DFT results

Calculations on Ru1 Sc1 Zn2 (I4/mmm, tetragonal) with r2SCAN yield a plasma frequency of 5.14 eV, a rms Fermi velocity of 6.72 ×10⁵ m/s, a resistivity times mean free path of 12.8 ×10⁻¹⁶ Ω m², a lowest plasma frequency of 4.35 eV, a highest plasma frequency of 5.49 eV and a resistivity times mean free path along best axis of 11.8 ×10⁻¹⁶ Ω m².
Calculations on F3 Fe2 O1 (Amm2, orthorhombic) with r²SCAN+U yield a shear modulus of 46.8 GPa, a Young's modulus of 126 GPa, a Poisson ratio of 0.34, a density of 4.40 g/cm³, a hydrostatic bulk modulus of 133 GPa and a universal anisotropy index of 1.6.
Calculations on Ta4Nb5 (P-3m1) with r2SCAN yield a nearest neighbours (Nb–Nb) of 2.84 Å and a nearest neighbours (Ta–Nb) of 2.84 Å.
Calculations on Au5 Ba1 Y4 (P4/mmm, tetragonal) with r2SCAN yield a mean Bader basin volume (Ba) of 26.6 Å³, a mean Bader basin volume (Y) of 15.6 Å³ and a mean Bader basin volume (Au) of 31.1 Å³.